DFT (HSE06) run on LiMnFe2O4 (space group P-1), start: HSE06 finished: HSE06 starting-point band gap for G0W0 = 1.03 eV
GGA-PBE run on As4Li9V (space group Cmm2) finished: net spin moment = 0.14 Bohr magnetons per atom
r²SCAN run on BiLu3O3 (space group Imm2) finished: net spin moment = 0.00 Bohr magnetons per atom
r2SCAN with independent particles and HSE06's gap, where absorption reaches 1 per μm run on Hf(AsO4)Cl (space group P4/nmm), gap: HSE06, wavelength: 589, thickness: 500 finished: absorption onset (α = 1 μm⁻¹) = 6.88 eV
GGA-PBE run on Cs2HgPt (space group Fm-3m) finished: ρ = 6.98 g/cm3, formation energy with respect to competing phases = 132 meV/atom, cohesion energy = 1.79 eV atom⁻¹
r2SCAN+rVV10 run on F6HgMn (space group R-3) finished: net spin moment = 0.38 Bohr magnetons per atom
GGA-PBE run on RbTbTe2 (space group R-3m) finished: ρ = 5.43 g/cm3, formation energy with respect to competing phases = -126 meV/atom
HSE06 run on LiO6ScTi2 (space group Pmc21) finished: HSE06 bulk modulus = 180 GPa, HSE06 shear modulus G = 94 GPa, E (HSE06) = 240 GPa
r2SCAN+rVV10 run on CsHfO2F (space group Pmma) finished: net spin moment = 0.00 Bohr magnetons per atom
r2SCAN+rVV10 run on Ca4CrSe5 (space group C2/m) finished: ΔEf = -1.96 eV atom⁻¹
r2SCAN+U run on BaNiO2 (space group Fdd2) finished: maximum local moment m_max = 1.61 Bohr magnetons, μ0M = 0.00 T, energetic preference for ferromagnetism over the lowest-lying alternative ordering = -10 meV per magnetic atom
GGA-PBE run on NaAgBr2 (space group R-3m) finished: ΔEf = -0.94 eV atom⁻¹
GGA-PBE run on Co2HfSi2 (space group I4/mmm) finished: V/N = 13.4 Å³/atom
r²SCAN run on GeOs2Sc (space group Fm-3m) finished: net spin moment = 0.00 Bohr magnetons per atom
AFQMC on the volume (against r2SCAN) run on AlGa3N4 (space group Pm) finished: auxiliary-field quantum Monte Carlo correction to the volume = 0.7 %
GGA-PBE run on Ba2Cl2Se (space group P-3m1) finished: V/N = 34.8 Å³/atom
HSE06 run on α-Cl6W finished: calculated bandgap = 2.64 eV
HSE06 run on B2O3 (space group P32) finished: ΔEf = -2.44 eV atom⁻¹ [experiment: B2O3 (phase not stated): formation enthalpy -302 kcal/mol (298 K, crystalline)]
r2SCAN linear response, Monte Carlo run on Cl2CuMg2O2 (space group I4/mmm) finished: AFM transition temperature T_N from linear-response Jij = 286 K
HSE06 with spin-orbit coupling run on BiCaCs (space group P4/nmm) finished: bandgap calculated using HSE06 with SOC = 1.23 eV, E_inv (HSE06, negative for inverted bands) = 1.35 eV
r²SCAN run on HgI3Rb (space group R-3) finished: net spin moment = 0.00 Bohr magnetons per atom
r²SCAN run on P2RuV (space group P-3m1), non-spin-polarized finished: V/N = 13.7 Å³/atom
r2SCAN+rVV10 run on Br2I2Nb (space group Cm) finished: ρ = 5.09 g/cm3, cohesion energy = 3.33 eV atom⁻¹
r²SCAN run on Be3Ir2 (space group P-3m1) finished: net spin moment = 0.00 Bohr magnetons per atom